Relaxed structures from a DFT study of these cases:
- an As vacancy with added H near the interface of Al2O3 on cation-terminated In0.5Ga0.5As(001)
- an As vacancy near the interface of Al2O3 on cation-terminated In0.5Ga0.5As(001)

They can include metastable forms and reference structures, such as a clean host or a free molecule. Learned potentials proposed many of the starting structures, and made any amorphous part.

A periodic cell (Al58As47Ga28H3In28O98, charge +2), relaxed in HSE06:
262
Lattice="11.849 0 0 0 11.7451 0 0.4268 0.5867 31.418" pbc="T T T"
In 0.489 0.115 0.025
In 6.529 5.622 0.001
Ga 9.102 3.133 0.073
O 7.866 10.581 0.111
Ga 2.65 3.306 0.196
In 11.445 6.606 0.255
In 6.155 0.061 0.439
Ga 2.934 9.184 0.828
Ga 8.977 9.273 0.807
As 4.405 4.733 1.505
As 10.273 4.716 1.647
As 7.661 1.81 1.657
As 7.546 7.462 1.734
As 1.692 1.671 1.807
As 1.559 7.492 1.82
As 10.56 10.783 1.856
As 4.452 10.638 2.003
In 0.057 3.217 3.077
In 5.942 3.271 3.052
Ga 3.142 6.111 3.141
Ga 9.041 0.367 3.204
Ga 8.911 6.084 3.218
In 6.032 8.971 3.256
In 0.095 9.138 3.288
Ga 3.038 0.375 3.364
As 1.706 4.653 4.576
As 7.655 10.548 4.621
As 4.49 1.816 4.72
As 10.337 1.849 4.706
As 7.543 4.634 4.675
As 4.367 7.611 4.719
As 10.322 7.591 4.664
As 1.699 10.588 4.769
In 0.136 6.131 6.044
In 6.067 0.259 6.117
Ga 3.043 3.263 6.092
In 6.025 6.162 6.128
Ga 8.986 9.09 6.115
In 11.911 0.331 6.151
Ga 8.928 3.225 6.157
Ga 3.075 9.144 6.17
As 1.739 1.788 7.639
As 4.434 4.656 7.622
As 10.341 4.745 7.585
As 7.607 7.642 7.613
As 1.639 7.665 7.579
As 4.451 10.583 7.638
As 10.335 10.562 7.612
As 7.607 1.738 7.651
Ga 3.358 6.471 8.772
In 11.682 2.972 8.893
Ga 8.958 0.243 9.097
Ga 3.091 0.293 9.115
In 6.018 3.194 9.136
Ga 8.955 6.163 9.074
In 6.033 9.11 9.1
In 11.93 9.133 9.1
As 10.347 7.61 10.539
As 1.661 10.597 10.549
As 10.318 1.682 10.648
As 4.387 1.783 10.603
As 7.614 4.711 10.554
As 4.447 7.6 10.603
As 7.603 10.552 10.597
H 1.955 4.158 11.111
Ga 8.946 3.239 12.021
Ga 2.943 3.251 12.01
Ga 2.995 9.09 11.956
In 6.028 0.325 12.056
In 11.96 0.25 12.14
In 6.051 6.118 12.114
Ga 8.951 9.055 12.057
In 11.707 6.342 12.344
As 4.403 10.501 13.372
As 1.666 1.813 13.531
As 7.62 1.814 13.512
As 4.387 4.638 13.476
As 10.32 10.481 13.517
As 10.332 4.579 13.602
As 1.714 7.65 13.554
As 7.649 7.586 13.586
Ga 3.089 12.011 14.784
Ga 8.992 0.293 14.918
In 5.998 9.147 14.921
In 5.946 3.195 15.024
Ga 3.082 6.097 14.974
Ga 9 6.078 15.117
In 11.81 9.007 15.11
In 11.96 3.199 15.169
As 1.617 10.704 16.232
As 7.459 10.772 16.323
As 4.515 1.465 16.358
As 4.513 7.568 16.387
As 10.37 1.583 16.514
As 7.619 4.546 16.534
As 1.774 4.717 16.52
As 10.398 7.433 16.699
Ga 2.915 9.053 17.433
Ga 8.768 9.116 17.512
Ga 3.082 2.902 17.662
In 6.421 6.452 17.826
In 0.424 0.493 18.047
Ga 8.87 2.818 18.031
O 1.529 8.019 18.157
In 6.102 0.393 18.326
In 0.542 6.197 18.364
O 7.383 8.173 18.388
O 1.62 2.129 18.589
O 7.86 1.492 18.938
O 4.353 3.339 18.95
H 9.635 3.747 19.011
O 2.847 10.024 19.091
O 8.773 10.165 19.117
O 3.375 6.021 19.518
O 4.356 0.709 19.597
Al 1.379 8.999 19.604
O 5.763 10.275 19.668
O 0.745 4.619 19.779
Al 4.585 4.84 19.808
O 6.072 5.837 19.791
Al 7.249 9.303 19.771
O 11.53 9.341 19.842
O 11.67 11.768 19.952
Al 1.176 2.952 20.091
Al 10.215 10.642 20.143
Al 4.069 10.798 20.158
O 11.822 6.952 20.463
Al 4.408 2.248 20.596
Al 8.041 1.475 20.77
O 11.486 2.501 20.817
O 6.304 2.207 20.901
O 2.299 8.322 20.947
Al 3.122 6.811 21.009
O 9.6 0.484 21.12
O 2.632 2.931 21.093
O 7.22 8.208 21.192
Al 0.485 5.51 21.267
Al 11.038 8.337 21.338
O 4.781 4.02 21.383
Al 6.227 6.711 21.368
O 9.614 9.522 21.397
O 8.599 3.096 21.498
Al 11.447 0.853 21.652
O 3.223 10.619 21.794
Al 10.324 3.284 21.947
Al 6.742 3.684 21.918
O 7.375 11.929 21.93
O 2.149 5.66 21.997
O 4.58 6.923 21.983
O 4.341 1.182 22.172
O 10.987 4.906 22.242
O 1.282 0.924 22.386
Al 3.097 4.081 22.446
O 6.962 5.434 22.354
O 9.931 7.385 22.463
Al 8.528 8.544 22.493
O 0.374 9.044 22.517
Al 2.19 9.248 22.469
Al 6.018 1.083 22.627
Al 9.01 11.491 22.816
Al 2.902 12.1 22.823
O 10.894 11.427 23.019
O 11.042 2.299 23.237
O 6.558 2.688 23.361
Al 10.31 6.034 23.499
O 1.635 3.745 23.607
O 2.917 8.095 23.625
O 4.189 4.753 23.697
O 8.585 9.954 23.659
Al 1.079 2.056 23.792
Al 3.84 6.558 23.807
O 7.633 7.683 23.827
Al 11.841 10.215 23.809
O 8.872 1.162 23.957
Al 7.309 5.983 24.042
O 1.828 10.327 24.053
O 8.98 5.175 24.239
O 6.206 0.459 24.387
O 2.829 1.283 24.357
O 11.789 6.359 24.436
Al 7.368 1.773 24.608
Al 1.218 5.109 24.726
O 5.313 6.804 24.737
Al 10.343 1.679 24.904
Al 8.208 8.936 25.091
Al 2.437 8.976 25.086
O 12.12 1.463 25.233
Al 5.069 4.662 25.243
O 6.83 4.781 25.243
O 11.059 9.553 25.233
O 2.666 5.938 25.25
O 6.388 9.545 25.4
O 9.506 7.559 25.54
Al 8.566 4.14 25.709
Al 11.438 7.77 25.697
O 10.267 3.358 25.777
Al 3.722 1.472 25.882
Al 5.429 8.157 25.892
Al 6.109 11.225 25.864
O 4.648 3.038 25.968
O 7.865 2.518 26.07
O 1.282 8.314 26.204
O 3.762 8.761 26.204
O 9.782 0.5 26.28
O 1.063 4.314 26.308
O 4.611 11.823 26.549
O 8.63 9.694 26.686
Al 10.32 10.504 26.69
Al 0.765 1.057 26.839
O 4.561 5.366 26.908
Al 2.648 5.113 27.014
O 11.169 6.576 27.046
Al 9.407 6.652 27.045
O 2.421 1.495 27.12
Al 11.447 3.672 27.08
O 6.601 7.474 27.085
O 12.123 11.184 27.054
O 6.976 12.054 27.215
O 8.755 5.041 27.251
Al 8.49 1.276 27.365
Al 2.631 8.102 27.584
Al 4.88 3.676 27.731
O 11.585 2.083 27.875
O 1.953 6.46 27.979
Al 7.67 8.831 28.026
Al 5.626 6.335 28.121
O 3.127 3.82 28.207
O 10.855 9.457 28.207
Al 5.436 12.138 28.346
Al 12.142 6.212 28.433
O 4.197 7.574 28.395
O 4.936 2.114 28.479
O 8.841 2.667 28.54
O 6.296 4.618 28.47
O 8.896 7.46 28.46
O 6.115 9.707 28.463
Al 0.389 10.427 28.607
Al 3.105 1.968 28.744
Al 8.038 4.217 28.708
O 11.768 4.505 28.676
O 1.986 9.538 28.675
O 9.244 12.054 28.824
O 3.738 11.918 29.139
Al 10.561 1.425 29.209
Al 10.026 8.473 29.444
Al 5.223 8.566 29.42
O 8.479 9.496 29.515
O 11.473 7.186 29.674
Al 3.053 10.483 29.738
O 11.768 11.786 29.709
O 6.189 7.103 29.754
Al 8.068 11.146 29.757
O 6.528 12.043 29.831
O 1.753 2.149 29.926
Al 0.645 3.538 29.997
O 8.325 4.742 30.438
O 10.899 2.686 30.563
O 4.201 9.388 30.571
H 4.168 3.28 30.681
O 1.48 4.65 31.066
O 10.471 8.788 31.18
O 2.167 10.793 31.229

A periodic cell (Al58As47Ga28H3In28O98, charge +1, net moment 1 μB), relaxed in HSE06:
262
Lattice="11.849 0 0 0 11.7451 0 0.4268 0.5867 31.418" pbc="T T T"
In 6.519 5.647 0.02
In 0.5 0.124 0.057
Ga 9.098 3.151 0.08
O 7.875 10.601 0.124
Ga 2.666 3.325 0.224
In 11.431 6.644 0.276
In 6.156 0.079 0.456
Ga 2.936 9.195 0.845
Ga 8.98 9.293 0.838
As 4.404 4.754 1.527
As 7.659 1.836 1.668
As 10.275 4.734 1.654
As 7.544 7.483 1.748
As 1.694 1.696 1.825
As 1.548 7.521 1.849
As 10.563 10.805 1.875
As 4.446 10.659 2.013
In 0.072 3.257 3.111
In 5.949 3.3 3.09
Ga 9.046 0.399 3.222
Ga 3.123 6.121 3.176
Ga 8.909 6.1 3.238
In 6.026 8.993 3.273
In 0.105 9.185 3.339
Ga 3.031 0.394 3.392
As 1.711 4.669 4.632
As 7.651 10.577 4.623
As 4.477 1.843 4.738
As 10.344 1.88 4.719
As 7.547 4.666 4.709
As 4.355 7.638 4.722
As 10.323 7.612 4.67
As 1.693 10.645 4.829
In 6.061 0.288 6.123
In 0.139 6.184 6.092
Ga 8.984 9.115 6.116
In 11.921 0.427 6.23
Ga 3.063 3.276 6.176
Ga 8.956 3.256 6.19
In 5.986 6.18 6.155
Ga 3.057 9.148 6.202
As 10.367 4.759 7.617
As 1.692 7.663 7.603
As 7.588 7.675 7.595
As 4.437 10.62 7.638
As 10.336 10.593 7.604
As 7.611 1.76 7.651
As 4.406 4.729 7.657
As 1.675 1.912 7.76
Ga 8.966 6.209 9.034
In 11.922 9.108 9.046
Ga 3.018 0.298 9.096
Ga 8.978 0.277 9.089
In 6.031 3.273 9.089
Ga 3.021 6.199 9.075
In 6.001 9.116 9.091
In 11.863 3.361 9.254
H 1.995 5.366 10.001
As 4.456 1.737 10.544
As 7.659 4.711 10.544
As 4.443 7.591 10.539
As 10.366 7.596 10.524
As 1.669 10.544 10.542
As 10.338 1.718 10.614
As 7.641 10.524 10.561
In 11.897 5.961 11.901
Ga 3.014 9.008 11.949
In 6.074 0.253 12.039
Ga 8.966 3.206 12.032
In 6.073 6.163 12.019
Ga 8.982 9.023 12.033
In 11.932 11.959 12.052
Ga 3.314 2.91 12.317
As 1.639 7.501 13.407
As 4.388 10.48 13.353
As 1.607 1.755 13.547
As 7.614 1.784 13.507
As 10.357 4.601 13.544
As 4.461 4.681 13.495
As 10.327 10.466 13.5
As 7.654 7.578 13.569
Ga 3.084 11.951 14.8
Ga 3.025 6.101 14.932
In 5.995 9.133 14.893
Ga 8.996 12.013 14.901
In 5.989 3.17 15.045
In 11.823 8.905 14.99
Ga 9.026 6.07 15.061
In 11.918 3.233 15.152
As 1.584 10.634 16.2
As 4.505 1.451 16.348
As 7.458 10.75 16.311
As 4.503 7.543 16.353
As 10.374 1.567 16.497
As 7.657 4.542 16.528
As 1.772 4.699 16.509
As 10.403 7.419 16.668
Ga 2.912 9.023 17.417
Ga 8.771 9.095 17.493
Ga 3.077 2.889 17.652
In 6.415 6.435 17.802
In 0.425 0.469 18.016
Ga 8.879 2.799 18.019
O 1.537 7.988 18.162
In 6.103 0.376 18.305
In 0.509 6.184 18.335
O 7.384 8.152 18.374
O 1.62 2.105 18.584
O 7.857 1.48 18.931
O 4.348 3.325 18.945
H 9.648 3.71 19.014
O 2.849 10.007 19.078
O 8.776 10.143 19.106
O 3.384 6.011 19.513
O 4.364 0.695 19.596
Al 1.383 8.981 19.594
O 5.762 10.254 19.661
O 0.742 4.608 19.764
Al 4.589 4.827 19.799
O 6.078 5.823 19.78
Al 7.249 9.283 19.753
O 11.539 9.333 19.841
O 11.666 11.76 19.931
Al 1.176 2.941 20.079
Al 10.215 10.627 20.13
Al 4.069 10.782 20.145
O 11.815 6.942 20.457
Al 4.409 2.237 20.589
Al 8.041 1.468 20.76
O 11.49 2.49 20.82
O 6.305 2.202 20.897
O 2.299 8.312 20.944
Al 3.125 6.802 20.999
O 9.6 0.473 21.109
O 2.63 2.923 21.087
O 7.224 8.195 21.182
Al 0.486 5.499 21.251
Al 11.041 8.328 21.334
O 4.781 4.012 21.378
Al 6.227 6.701 21.355
O 9.618 9.511 21.39
O 8.602 3.087 21.495
Al 11.452 0.835 21.63
O 3.22 10.614 21.786
Al 10.327 3.275 21.947
Al 6.745 3.678 21.912
O 7.378 11.928 21.928
O 2.148 5.651 21.986
O 4.582 6.918 21.976
O 4.342 1.178 22.171
O 10.99 4.899 22.235
O 6.964 5.428 22.347
O 1.28 0.919 22.382
Al 3.098 4.075 22.44
O 9.932 7.378 22.463
Al 8.529 8.537 22.486
O 0.374 9.034 22.518
Al 2.19 9.242 22.462
Al 6.019 1.079 22.625
Al 9.015 11.488 22.808
Al 2.901 12.096 22.82
O 10.899 11.42 23.003
O 11.042 2.307 23.249
O 6.562 2.683 23.356
Al 10.313 6.025 23.494
O 1.637 3.741 23.606
O 2.917 8.094 23.621
O 8.587 9.95 23.65
O 4.188 4.754 23.692
Al 1.071 2.053 23.787
Al 3.838 6.556 23.802
O 7.633 7.68 23.822
Al 11.841 10.211 23.804
O 8.882 1.153 23.954
Al 7.313 5.979 24.035
O 1.828 10.324 24.047
O 8.981 5.172 24.237
O 6.213 0.456 24.386
O 2.829 1.28 24.355
O 11.785 6.354 24.44
Al 7.377 1.769 24.599
Al 1.217 5.104 24.726
O 5.307 6.808 24.735
Al 10.341 1.688 24.915
Al 8.206 8.938 25.087
Al 2.434 8.972 25.082
O 12.119 1.46 25.234
Al 5.064 4.671 25.244
O 6.826 4.787 25.24
O 2.662 5.938 25.245
O 11.058 9.557 25.231
O 6.387 9.549 25.394
O 9.504 7.565 25.543
Al 8.563 4.147 25.717
Al 11.433 7.77 25.699
O 10.268 3.368 25.789
Al 3.723 1.476 25.883
Al 5.426 8.161 25.89
Al 6.114 11.229 25.87
O 4.643 3.046 25.967
O 7.87 2.521 26.055
O 1.277 8.316 26.201
O 3.757 8.762 26.203
O 9.78 0.509 26.289
O 1.062 4.314 26.31
O 4.614 11.829 26.546
O 8.626 9.704 26.679
Al 10.318 10.512 26.69
Al 0.767 1.061 26.84
O 4.553 5.375 26.907
Al 2.643 5.117 27.017
O 2.421 1.499 27.12
Al 11.449 3.678 27.093
O 11.163 6.584 27.056
Al 9.4 6.665 27.053
O 6.594 7.482 27.085
O 12.124 11.188 27.058
O 6.981 12.062 27.22
O 8.739 5.06 27.253
Al 8.489 1.298 27.378
Al 2.628 8.107 27.587
Al 4.873 3.683 27.734
O 11.583 2.083 27.876
O 1.945 6.467 27.978
Al 7.658 8.852 28.024
Al 5.617 6.348 28.128
O 3.123 3.825 28.207
O 10.849 9.47 28.208
Al 12.135 6.223 28.449
O 4.189 7.58 28.401
O 6.092 9.719 28.445
Al 5.44 12.139 28.355
O 4.934 2.117 28.475
O 8.788 2.692 28.532
O 6.278 4.635 28.477
O 8.888 7.481 28.463
Al 0.393 10.427 28.609
Al 8.018 4.242 28.719
O 11.773 4.512 28.685
O 1.988 9.542 28.677
Al 3.104 1.971 28.75
O 9.258 12.084 28.842
O 3.738 11.921 29.139
Al 10.607 1.405 29.234
Al 5.216 8.579 29.422
Al 10.014 8.493 29.451
O 8.467 9.525 29.504
O 11.467 7.205 29.685
Al 3.052 10.49 29.748
O 11.789 11.779 29.721
O 6.19 7.122 29.755
Al 8.082 11.176 29.776
O 6.53 12.05 29.84
O 1.745 2.148 29.921
Al 0.654 3.548 30.014
O 8.321 4.767 30.442
O 10.902 2.693 30.561
O 4.199 9.395 30.578
H 4.16 3.287 30.684
O 1.496 4.659 31.068
O 10.46 8.819 31.179
O 2.169 10.801 31.236

A periodic cell (Al58As47Ga28H3In28O98), relaxed in HSE06:
262
Lattice="11.849 0 0 0 11.7451 0 0.4268 0.5867 31.418" pbc="T T T"
In 6.513 5.664 0.037
In 0.51 0.124 0.088
Ga 9.092 3.158 0.083
O 7.882 10.612 0.133
Ga 2.676 3.337 0.244
In 11.428 6.662 0.287
In 6.16 0.089 0.47
Ga 2.941 9.2 0.862
Ga 8.984 9.303 0.855
As 4.405 4.766 1.546
As 7.661 1.848 1.68
As 10.285 4.737 1.652
As 1.698 1.711 1.84
As 7.549 7.493 1.762
As 1.547 7.535 1.867
As 10.568 10.809 1.893
As 4.447 10.671 2.024
In 0.075 3.268 3.14
In 5.952 3.313 3.119
Ga 9.055 0.413 3.243
Ga 3.118 6.13 3.203
Ga 8.928 6.108 3.245
In 6.031 9.008 3.291
Ga 3.033 0.406 3.413
In 0.114 9.202 3.378
As 7.658 10.59 4.635
As 10.353 1.886 4.743
As 1.712 4.678 4.66
As 7.58 4.669 4.712
As 10.337 7.613 4.688
As 4.358 7.653 4.732
As 4.469 1.858 4.759
As 1.687 10.683 4.862
In 6.062 0.303 6.139
In 0.125 6.168 6.145
In 6.025 6.197 6.139
Ga 9 9.129 6.129
Ga 3.049 3.277 6.227
Ga 8.986 3.276 6.229
Ga 3.05 9.165 6.216
In 0.092 0.481 6.307
As 4.462 4.743 7.627
As 1.704 7.669 7.614
As 7.601 7.693 7.599
As 4.43 10.64 7.646
As 10.353 10.594 7.622
As 7.622 1.762 7.66
As 10.403 4.716 7.684
As 1.631 2.002 7.861
Ga 3.128 6.244 9.043
Ga 8.994 6.221 9.032
Ga 2.995 0.327 9.094
Ga 8.994 0.286 9.107
In 6.047 3.282 9.099
In 11.912 9.083 9.079
In 6.028 9.155 9.09
In 11.961 3.574 9.551
H 2.221 5.393 10.003
As 4.453 1.744 10.542
As 4.494 7.636 10.537
As 1.668 10.543 10.545
As 10.347 1.734 10.584
As 7.68 4.708 10.55
As 10.395 7.547 10.571
As 7.659 10.532 10.574
In 11.965 5.677 11.685
Ga 2.985 8.972 11.949
In 6.056 0.239 12.037
Ga 8.977 3.18 12.049
In 6.08 6.154 12.007
Ga 8.993 8.994 12.025
In 11.901 11.958 12.03
Ga 3.282 2.91 12.302
As 1.576 7.395 13.311
As 4.362 10.462 13.346
As 1.591 1.737 13.544
As 7.6 1.764 13.509
As 10.351 4.627 13.533
As 4.452 4.671 13.479
As 10.321 10.449 13.497
As 7.648 7.567 13.574
Ga 3.059 11.929 14.795
Ga 2.994 6.095 14.888
In 11.823 8.837 14.922
In 5.977 9.118 14.877
Ga 8.986 11.993 14.896
In 5.97 3.154 15.029
In 11.887 3.234 15.121
Ga 9.013 6.039 15.052
As 1.551 10.595 16.176
As 4.485 1.437 16.34
As 4.477 7.529 16.334
As 7.447 10.727 16.308
As 10.358 1.561 16.49
As 7.63 4.526 16.527
As 1.761 4.681 16.488
As 10.392 7.401 16.654
Ga 2.892 9.009 17.403
Ga 8.762 9.072 17.484
Ga 3.062 2.88 17.64
In 6.387 6.424 17.786
In 0.41 0.455 17.99
Ga 8.858 2.791 18.005
O 1.531 7.963 18.166
In 6.09 0.363 18.282
In 0.487 6.165 18.302
O 7.372 8.13 18.372
O 1.61 2.087 18.583
O 7.841 1.468 18.929
O 4.332 3.311 18.947
H 9.629 3.689 19.014
O 2.834 9.993 19.072
O 8.766 10.121 19.105
O 3.38 6 19.514
O 4.359 0.68 19.6
Al 1.374 8.961 19.589
Al 7.234 9.266 19.742
O 5.746 10.231 19.662
O 0.73 4.599 19.756
Al 4.583 4.815 19.793
O 6.069 5.813 19.779
O 11.533 9.324 19.845
O 11.654 11.75 19.918
Al 1.167 2.932 20.071
Al 10.205 10.613 20.119
Al 4.057 10.767 20.136
O 11.808 6.938 20.461
Al 4.398 2.227 20.582
Al 8.031 1.46 20.751
O 11.486 2.479 20.827
O 6.296 2.197 20.898
O 2.293 8.305 20.946
Al 3.118 6.794 20.996
O 9.592 0.465 21.103
O 2.618 2.916 21.087
Al 0.479 5.493 21.24
O 7.218 8.185 21.181
Al 6.218 6.692 21.348
Al 11.036 8.321 21.335
O 4.772 4.006 21.378
O 9.614 9.507 21.393
O 8.595 3.078 21.496
Al 11.449 0.815 21.607
O 3.209 10.611 21.785
Al 10.321 3.265 21.949
Al 6.737 3.672 21.908
O 7.372 11.925 21.929
O 2.14 5.644 21.984
O 4.575 6.914 21.976
O 4.334 1.178 22.174
O 10.984 4.892 22.229
O 6.958 5.423 22.347
O 1.269 0.913 22.382
Al 3.091 4.069 22.436
O 9.924 7.372 22.466
Al 8.522 8.533 22.484
O 0.367 9.027 22.522
Al 2.182 9.238 22.461
Al 6.012 1.079 22.62
Al 9.011 11.483 22.801
Al 2.893 12.095 22.818
O 10.897 11.417 22.994
O 11.033 2.321 23.268
O 6.557 2.681 23.355
Al 10.31 6.015 23.488
O 1.632 3.736 23.608
O 2.91 8.092 23.622
O 8.581 9.947 23.648
O 4.18 4.752 23.692
Al 1.054 2.051 23.783
Al 3.83 6.554 23.797
O 7.626 7.677 23.826
Al 11.834 10.21 23.802
O 8.883 1.143 23.955
Al 7.312 5.974 24.032
O 1.819 10.32 24.05
O 8.978 5.168 24.24
O 6.21 0.454 24.385
O 2.821 1.275 24.357
O 11.775 6.348 24.444
Al 7.378 1.764 24.591
Al 1.209 5.098 24.726
O 5.294 6.808 24.737
Al 10.333 1.693 24.924
Al 8.2 8.938 25.086
Al 2.425 8.968 25.083
O 12.112 1.456 25.236
Al 5.055 4.678 25.246
O 6.818 4.791 25.242
O 2.652 5.937 25.244
O 11.051 9.56 25.233
O 6.38 9.55 25.395
O 9.497 7.569 25.55
Al 8.555 4.149 25.726
Al 11.424 7.768 25.702
O 10.261 3.371 25.807
Al 3.719 1.477 25.882
Al 5.419 8.162 25.89
Al 6.114 11.232 25.874
O 7.869 2.52 26.042
O 4.634 3.051 25.969
O 1.268 8.316 26.204
O 3.748 8.76 26.205
O 9.775 0.513 26.299
O 1.055 4.312 26.313
O 4.613 11.833 26.546
O 8.618 9.71 26.676
Al 10.312 10.516 26.691
Al 0.766 1.06 26.84
O 4.541 5.38 26.908
Al 2.634 5.118 27.018
O 2.419 1.498 27.121
Al 11.447 3.677 27.105
O 11.154 6.584 27.063
Al 9.39 6.672 27.061
O 6.583 7.487 27.088
O 12.123 11.187 27.062
O 6.981 12.064 27.226
O 8.72 5.073 27.258
Al 8.484 1.313 27.389
Al 2.623 8.108 27.591
Al 4.863 3.687 27.737
O 11.581 2.078 27.881
O 1.936 6.468 27.979
Al 7.648 8.865 28.026
Al 5.604 6.356 28.135
O 3.113 3.825 28.207
O 10.843 9.474 28.207
O 4.181 7.583 28.41
O 6.076 9.725 28.439
Al 5.441 12.139 28.362
O 4.928 2.119 28.475
O 8.726 2.708 28.526
O 6.256 4.648 28.487
Al 12.128 6.226 28.458
O 8.879 7.494 28.468
Al 0.395 10.419 28.61
Al 7.993 4.26 28.729
O 11.773 4.512 28.693
O 1.989 9.54 28.683
Al 3.099 1.97 28.755
O 9.269 12.108 28.859
O 3.736 11.919 29.141
Al 10.65 1.378 29.256
Al 5.211 8.585 29.427
Al 10.006 8.504 29.455
O 8.461 9.545 29.496
O 11.464 7.215 29.689
O 11.809 11.762 29.734
O 6.188 7.133 29.759
Al 3.051 10.492 29.759
Al 8.091 11.195 29.79
O 6.532 12.053 29.848
O 1.739 2.142 29.921
Al 0.658 3.55 30.026
O 8.314 4.782 30.448
O 10.903 2.69 30.56
O 4.199 9.398 30.586
H 4.156 3.29 30.693
O 1.507 4.662 31.068
O 10.454 8.834 31.179
O 2.174 10.804 31.247
